formula & space group & method & mean atomic volume [Å³/atom] \\
\hline
barium aluminum vanadium oxide Ba₂AlVO₆ & Fm-3m & r²SCAN & 11.9 \\
cesium silver carbide CsAgC₂ & P4/mmm & GGA-PBEsol & 29.5 \\
AgAlSTe & I2₁2₁2₁ & PET-OMAD-S (machine-learned potential) & 24.9 \\
LiLa₂AgO₂Se₂ & P-4m2 & r²SCAN & 19.6 \\